Calculations on monoclinic Nb2CaSe6 [C2/m] with DFT (PBEsol) yield a volume of 27.0 Å³ per atom. Calculations on Nb2Pt [I4/mcm] with SevenNet-l3i5 (machine-learned potential) yield a volume of 18.1 Å³ per atom. With LAK, we obtain for BaRhO6Cl [P312] a volume of 13.9 Å³ per atom. With r2SCAN meta-GGA, we obtain for cubic WCuPb2O6 [Fm-3m] a volume of 12.7 Å³ per atom.